Q: What does r2SCAN give for a (110)-oriented tetragonal TiFe₂Ni₈Ga₄Ge surface (space group P4/mmm)?
A: The surface energy is 1.54 J m⁻².